crystal	symmetry	system	theory	remark	result
aqueous Ga-As scission with H3PO4 as the etching species (Ga(OH)2(H2O)-AsH2 cluster for GaAs)	-	6 additional explicit water molecules, 1 M etchant, pathway in which the metal first binds the incoming group	r²SCAN-D4/SMD//B3LYP-D4	this method missed its lab check; includes the metal's uptake of water; the metal may hold too few waters	Gibbs energy of the reactant complex relative to the separated reactants (25 °C) -34.7 kJ/mol; Gibbs energy of the first transition state relative to the separated reactants (Ga-O forms, 25 °C) -9.8 kJ/mol; Gibbs energy of the first intermediate relative to the separated reactants (with the bond whole and a new group other than water on the metal, 25 °C) -54.4 kJ/mol; Gibbs energy of the second transition state relative to the separated reactants (H transfer, 25 °C) 12.7 kJ/mol; Gibbs energy of the second intermediate relative to the separated reactants (with the bond whole and a new group other than water on the metal, 25 °C) -14.0 kJ/mol
bare Cu(100) surface	-	ordered monolayer of the phosphonic acid C8H19O3P (R-PO(OH)2 → RPO3* + H2, R = octyl), grafting density 4.51 molecules/nm², 2 per simulation cell	BEEF-vdW on rev-vdW-DF2 geometries	not checked against measurements	reaction energy per molecule (from the uncoated surface and the gas, negative if favourable) -1.01 eV; work function of the uncoated surface 4.73 eV
monoclinic InGaZnO4 (indium gallium zinc oxide)	P2/m	F_i, cation-ordered supercell, global-minimum configuration found per charge state	HSE06	not checked against measurements	change in formation energy at a hydrostatic volume change of -1.5% (charge -1, Fermi level at the valence band top) 100 meV; change in formation energy at a hydrostatic volume change of +1.5% (charge -1, Fermi level at the valence band top) -105 meV; change in formation energy at -2% biaxial strain in the (001) plane (charge -1, Fermi level at the valence band top) 376 meV; change in formation energy at +2% biaxial strain in the (001) plane (charge -1, Fermi level at the valence band top) -411 meV; change in formation energy at -1% strain under uniaxial stress along [100] (charge -1, Fermi level at the valence band top) 46 meV; change in formation energy at +1% strain under uniaxial stress along [100] (charge -1, Fermi level at the valence band top) -44 meV
clean W(110) surface	-	reaction MoF6 → MoF5* + F* at a full inhibitor layer of acetylacetone (enol) (bound by Hacac → C5H7O2* + ½ H2; 2.7 per nm²), 1.48 nm² supercell	r²SCAN+rVV10	the inhibitors move aside, over an unknown barrier	Bader charge of the reacting W atom at the transition state 0.16 e; Bader charge of the reacting Mo atom at the transition state 2.38 e; Bader charge of the reacting F atom at the transition state -0.72 e